First-principles data

- oxygen vacancy in amorphous InGaZnO4 (cooling rate 3 K/ps), independent structural model 1 with 168 atoms: HISS (remark: a learned potential made the glass; not checked against measurements; the highest saddle's energy is only estimated) E_m (long-range, from the deepest site), q = +2 1.88 eV